DFT results

Task: estimate the PBEsol result for Cr3TcB8 [Pm].
Answer: bulk modulus B$_{0}$ 307 GPa

Task: estimate the r2SCAN result for monoclinic Cs$_{4}$BiSb$_{3}$ [P2$_{1}$].
Answer: highest principal lattice thermal conductivity (LTC) at 300 K from an r2SCAN phonon BTE calculation 0.37 W/mK

Task: estimate the r2SCAN+U result for monoclinic Na$_{2}$NiHfO$_{4}$ [C2/c].
Answer: density 6.37 g/cm³ and decomposition energy (negative if stable) 23 meV/atom

Task: estimate the r2SCAN+rVV10 result for tetragonal Zn$_{2}$AsI [I-42d].
Answer: atomic volume 26.8 Å3/atom

Q: What does r2SCANh give for triclinic NaCdBSe$_{3}$ [P-1]?
A: The electronic dielectric constant is 5.03, the lowest zone-centre optical mode frequency is 31 cm-1 and the highest zone-centre vibrational frequency including the LO shift is 793 cm-1.

Task: estimate the r2SCAN+rVV10 result for a tetragonal Sr$_{3}$NbO$_{5}$(110) slab [P4/mmm].
Answer: surface energy σ 0.95 J/m^2

Q: What does r2SCAN give for VF2 [Pa-3]?
A: The maximum local magnetic moment is 2.28 μB, the magnetization is 0.00 T and the lowest energy among non-FM spin configurations, referenced to FM is -1 meV per magnetic atom.

Task: estimate the r2SCAN result for monoclinic Dy$_{4}$VMn$_{3}$BeB$_{15}$ [Pm].
Answer: E$_{f}$ -0.67 eV atom⁻¹

As measured, Zn2SiO4 (willemite, R-3) has a band gap of 5.4 eV.
Task: estimate the HSE06 result for Zn$_{2}$SiO$_{4}$ phase II.
Answer: calculated band gap 4.69 eV

Q: What does AMSET without the carriers' screening of phonons (r2SCAN's bands fitted to HSE06's, with spin-orbit coupling) give for tetragonal ordered Mg$_{0.25}$Hg$_{0.5}$Cd$_{0.25}$Te [I-42m]?
A: The hole mobility at 300 K (AMSET) is 34 cm2/V·s, the maximum p-type power factor at 300 K from AMSET is 6.7 μW/(cm K²), the S (AMSET, p = 10¹⁹ cm⁻³, T = 300 K) is 287 μV K⁻¹, the maximum p-type thermoelectric figure of merit at 300 K (assumed κ$_{L}$) is 0.17, the second-best-axis μ$_{p}$ at 300 K computed with AMSET is 34 cm2/V·s and the intrinsic hole–polar-phonon scattering rate at 300 K is 92.2 per ps.

Task: estimate the r2SCAN result for monoclinic SiB$_{4}$O$_{8}$ [C2].
Answer: E$_{f}$ -2.60 eV atom⁻¹

Task: estimate the r2SCAN+rVV10 result for cubic Na$_{4}$Li$_{7}$CuP$_{4}$ [P-43m].
Answer: calculated band gap 1.78 eV